tetragonal (P42/nmc) ZrO2 with Ca on 3.12% of the cation sites, compensating vacancies on 1.56% of the O sites and uncompensated vacancies on 3.12% of the O sites, stress-free, one quasi-random Zr31CaO61 cell by HSE06 (remark: not checked against measurements) => shortest pseudocubic lattice parameter 5.080 angstrom, intermediate pseudocubic lattice parameter 5.081 angstrom, longest pseudocubic lattice parameter 5.181 angstrom
bixbyite In<sub>2</sub>O<sub>3</sub> in Ia-3, As<sub>O</sub>, As relaxes away from the ideal site, net defect charge +1, phonon scattering by carriers not included by r2SCAN + T-matrix and Boltzmann transport (remark: this method missed its lab check on dopants that give free carriers; the defect's scattering is probably a little low; rough, as it's largely extrapolated to long waves) => lattice thermal conductivity κ<sub>L</sub> (300 K, 1e21 defects/cm³) 5.12 W m-1 K-1
β-Si3N4 in P63/m, C on Si's site next to a vacancy of Si, charge 0, spin 1, about C1 symmetry, nucleus: N with 1 N at 1.37 Å and 2 Si at 1.84 to 1.85 Å, 3.71 Å from the atom with the most spin by HSE06 (remark: the ground state is unsure) => ¹⁴N isotropic hyperfine coupling constant 15.7 MHz, ¹⁴N dipolar HFCC A<sub>dip</sub> (A∥ = A<sub>iso</sub> + 2A_dip) 11.2 MHz, ¹⁴N NQCC 3.79 MHz, EFG asymmetry parameter η 0.13, integrated spin magnetization in the atom's Voronoi volume 0.409 electrons, atomic s spin population ρ<sub>s</sub> (PAW sphere) 0.016 electrons
monoclinic HfO2 in P21/c, B on O's site, on the 4e site with 3 Hf + 1 O neighbours at a mean 2.19 Å by r2SCAN with HSE06 band edges (remark: a charge may not be stable; the host's gap may be too narrow) => charge-state transition level (0/1+) referenced to the VBM 4.30 eV, charge-state transition level (0/1+) under the CBM 1.39 eV, charge-state transition level (1−/0) referenced to the VBM 4.50 eV, charge-state transition level (1−/0) under the CBM 1.19 eV, charge-state transition level (2−/1−) referenced to the VBM 4.64 eV, charge-state transition level (2−/1−) under the CBM 1.04 eV
Sr-doped monoclinic HfO<sub>2</sub> (P21/c) with Sr on 3.12% of cation sites and charge-compensating vacancies on 1.56% of O sites, film constrained in plane to the (111) net of the polar phase, biaxially strained by +1%, own lowest-energy orientation, alloy modeled by one Hf<sub>31</sub>SrO<sub>63</sub> SQS by r2SCAN (remark: not checked against measurements) => shortest pseudocubic lattice parameter 4.936 angstrom, intermediate pseudocubic lattice parameter 5.108 angstrom, longest pseudocubic lattice parameter 5.298 angstrom
gaseous Ru(dmpd)2, dmpd: 2,4-dimethylpentadienyl by PBE0-D3(BJ) => total dipole moment 1.92 D, E<sub>HOMO</sub> -5.81 eV, calculated ΔE<sub>HOMO</sub>-LUMO 5.53 eV, ZPE 847.9 kJ mol⁻¹, molar entropy under standard conditions of pressure, 298 K 517 J/(mol K), harmonic frequency of the mode with the highest IR intensity 3043 cm-1
α-cristobalite SiO<sub>2</sub>(101) surface with 4.9 single silanol groups per nm², band of the C-N stretch of N bonded to C and Mo (mixed with the skeletal bend at C bonded to three C and N; Mo-N stretch of N bonded to C and Mo; one mode per cell) at the reacting site after the step O-H* + Mo(NtBu)2(NMe2)2 → O-Mo(NtBu)2(NMe2)* + HNMe2, 1.6 nm² surface cell by PBEsol (remark: such values missed their lab check in r2SCAN+rVV10; the product may have lower forms) => ω<sub>harm</sub> 1258 cm-1
the aqueous cleavage of the Si-N bond of Si(NH2)3-NHSiH3 (a cluster model of silicon nitride) by HCl, 3 further explicit waters, etchant at 1 mol/L, its parts already together, associative path by B3LYP-D4/C-PCM (remark: this method missed its lab check; probably overstates the barrier, as another protonated group would leave first; ωB97M-V's Si-N barriers are far below those from measured etch rates) => Gibbs free energy increase at 25 °C between the two points that define the ωB97M-V barrier 119.7 kJ mol⁻¹
amorphous indium gallium zinc oxide with an atomic ratio of In:Ga:Zn = 3:1:1, O atom (bonded to 3 In and 1 Ga; 3.72 Å from the defect) at an O vacancy holding two H (charge +2; as one H on metal and a hydroxyl; the missing O was bonded to 2 In and 2 Zn; nearest metals In at 2.0 Å, Zn at 2.2 Å, In at 2.4 Å, Zn at 2.7 Å and Zn at 3.1 Å) by r2SCAN (remark: not checked against measurements; a learned potential made the glass; without the cell's charged background, about 0.2 eV higher per unit of positive charge; with the core hole its sign may differ) => initial-state O 1s core-level binding energy shift relative to the O average in the defect-free film 0.22 eV, initial-state contribution to the O 1s binding energy shift, referenced to the same atom with no defect present 0.10 eV
solid W(iPr-amd)(C5Me5)(CO)2, molecular P212121 phase with a 4-formula-unit primitive cell by rev-vdW-DF2 => mean W-C bond length 2.252 angstrom, mean W-N bond length 2.182 angstrom, minimum intermolecular O–H distance 2.46 angstrom, minimum intermolecular C–H distance 2.74 angstrom, min. intermol. H-H dist. 2.25 angstrom
isolated V atom on substrate-free 1H-WS<sub>2</sub> single layer with a same-side S vacancy pair on nearest-neighbour sites of the upper face, relaxed adsorption geometry, approach from above, periodic sheet of 79 atoms by r2SCAN+rVV10 => ε<sub>HOMO</sub> relative to E<sub>vac</sub> on the atom's side -5.37 eV, lowest unoccupied molecular orbital (LUMO) energy with respect to the vacuum on the atom's side of the sheet -4.31 eV
Mo in Im-3m, free-standing 2.28 nm thick (111) film, 25 atomic layers, 300 K, current along [10-1] by PBEsol on rescaled r2SCAN geometries (remark: not checked against measurements) => Sharvin conductance per unit width with E<sub>F</sub> shifted by -0.2 eV 16.9 G₀/nm, Sharvin conductance per unit width with E<sub>F</sub> shifted by -0.1 eV 16.1 G₀/nm, Sharvin conductance per unit width with E<sub>F</sub> shifted by +0.1 eV 14.6 G₀/nm, Sharvin conductance per unit width with E<sub>F</sub> shifted by +0.2 eV 16.0 G₀/nm
elementary step CHCHC(O)CHCCHC* + * → CCHCCHCO* + C<sub>2</sub>H<sub>2</sub>* on Ni(111) by harmonic transition-state theory on r2SCAN+rVV10//rev-vdW-DF2 (remark: the same calculation in rev-vdW-DF2 missed its lab check on barriers) => lg(k<sub>fwd</sub>/s⁻¹) at 200 °C 6.5, lg(k<sub>fwd</sub>/s⁻¹) at 300 °C 7.7, lg(k<sub>fwd</sub>/s⁻¹) at 400 °C 8.5, log10 k<sub>b</sub> (s⁻¹ per site, unit coverages) at 300 °C 3.9
clean TiN(100) surface, ordered monolayer of the phosphonic acid C4H11O3P (R-PO(OH)2 → RPO3* + H2, R = butyl), 3.2 molecules/nm², 2 per cell by optB88-vdW on rev-vdW-DF2 geometries (remark: this kind of calculation missed its lab check; such changes were mostly too negative; noisy by about 0.05 eV) => work function change upon coating 0.88 eV
wurtzite-structure AlN containing 25 at.% magnesium and 12.5 at.% tantalum relative to total cations, fully relaxed Al<sub>30</sub>Mg<sub>12</sub>Ta<sub>6</sub>N<sub>48</sub> supercell, one special quasi-random structure by r2SCAN (remark: not checked against measurements) => lattice constant a 3.221 angstrom, c lattice parameter 5.064 angstrom
single-layer HfSe<sub>2</sub> capped with an oppositely oriented SnSe<sub>2</sub> monolayer in the AbC BaC arrangement, stacking listed bottom to top, anions in uppercase, layers strained to a common in-plane lattice constant by LDA (remark: not checked against measurements) => ΔE vs. AbC AcB stacking 17.42 meV per unit cell, van der Waals gap (distance between facing atomic planes) 2.982 angstrom, potential step ΔV (upper minus lower vacuum) -83.4 mV, interlayer shear mode (SM) frequency for rigid layers 11.0 cm-1, interlayer breathing mode frequency in the rigid-layer approximation 28.2 cm-1
adsorbate-free CoSi<sub>2</sub>(111) cut to expose an intact Si-Co-Si sandwich layer, O atom (bonded to H, and to Si and Co of the surface) of intact adsorbed OH, adsorbate coverage of 0.91 per nm² by r2SCAN+rVV10 => interatomic distance between bonded O and H atoms 0.97 angstrom, distance from adsorbate O to the bonded surface Si atom 1.71 angstrom, distance from adsorbate O to the bonded surface Co atom 2.13 angstrom, vertical distance above the highest heavy atom of the adsorbate-free surface 1.3 angstrom
aqueous oxidation of the Si-H bond of Si(OH)-H on an edge of a ten-atom cage cut from silicon and capped with H, as on a (100) face (a cluster model of silicon) by H2O2, explicit solvation by 3 extra waters, 1 molar etchant, oxidation in more than one elementary step by r2SCAN-D4/SMD//B3LYP-D4 (remark: this method missed its lab check) => ΔG‡(25 °C, largest rise from reactants or any earlier minimum) 67.3 kJ mol⁻¹, decadic logarithm of the Eyring–Polanyi rate per bond in s⁻¹ at 25 °C with etchant at 1 mol dm⁻³ 1.0
an O vacancy with added S near the interface of amorphous HfO2 on amorphous In2O3, 1.0 Å into the amorphous HfO2 from interface 1 by HSE06 (remark: one site in one model; a lower structure may be missing; not checked against measurements) => passivation reaction energy (negative if exothermic) exchanging atoms with orthorhombic S8 (Fermi level at mid-gap of amorphous In2O3) -0.12 eV, passivation reaction energy ΔE (reactant H<sub>2</sub>S, product H<sub>2</sub>, negative if exothermic), E<sub>F</sub> at amorphous In<sub>2</sub>O<sub>3</sub> midgap 0.31 eV
gas-phase dissociative ionization e⁻ + GaCl2(SMe) → GaCl2⁺ + SMe + 2 e⁻ by PBE0-D3(BJ)//ωB97X-D3(BJ) (remark: not checked against measurements) => 0 K thermochemical threshold energy 11.37 eV
cubic AsGa in F-43m, (111) coherent twin boundary, rotation twin, in-plane biaxial strain of −2% by LDA on r2SCAN geometries (remark: not checked against measurements) => planar fault energy 15.6 mJ/m²
cubic CoSi in P2<sub>1</sub>3, randomly located cobalt vacancy defects (V_Co), Co-site fraction 12%, overall site fraction 6.2/100 by PBEsol => mass density 6.38 g/cm3, relative volume difference from the pristine crystal with the same number of sites (uncertain by 0.5 percentage points or more) -1.7 %
Al-doped tetragonal (P42/nmc) HfO<sub>2</sub> with Al on 6.25% of cation sites and compensating vacancies on 1.56% of O sites, film constrained in plane to the (001) net of the polar phase, biaxially strained by +1%, own lowest-energy orientation, alloy modeled by one Hf<sub>30</sub>Al<sub>2</sub>O<sub>63</sub> SQS by HSE06 on r2SCAN+rVV10 geometries (remark: not checked against measurements; the tetragonal cell is distorted, and is tetragonal only on average) => HOMO offset relative to the polar Pca2_1 film, with levels aligned at the anions -0.08 eV, conduction band minimum relative to that of the polar Pca21 film (aligned at the anions) 0.49 eV
splitting of a free HfOI<sub>2</sub> molecule into neutral HfOI and I fragments by ωB97M-V//ωB97X-D3(BJ) (remark: not checked against measurements) => ΔE<sub>diss</sub>(0 K) 3.58 eV